First-principles data

Q: What does WC give for the (110) surface plane of SrGeF6 [#225] (8.9 Å slab) (remark: doubtful: it includes the strain energy of another functional's geometry)?
A: The E_surf is 0.6 J/m2.